DFT results

We ran PET-OMat-S (machine-learned potential) on NaAgF6 (space group R-3m) (at 1.5 GPa) and found that its mean atomic volume is 13 Å^3/atom.
When Cd5S2Se2Te (space group No. 160) is calculated with r²SCAN+rVV10, the mean atomic volume is 28 Å^3/atom.